DFT results

The band of the Si-O stretch of OH bonded to Si (mixed with the bend of OH bonded to Si; motion of the slab's own bonds; the lower in wavenumber of 2 such; 2 modes per cell) at the reacting site before the step B-O-H* + Hf(NMe2)4 → B-O-Hf(NMe2)3* + HNMe2 (earlier: BCl3 binds at O-H and loses Cl as HCl, then H2O replaces the grafted group's Cl with OH, releasing HCl (twice)) on alpha-cristobalite SiO<sub>2</sub> (101) surface carrying 4.9 × 10¹⁴ single silanols/cm² (1.6 nm² cell) was studied in r²SCAN+rVV10 (remark: not checked against measurements), where its infrared intensity (per cell, field normal to the surface) equals 160 km/mol.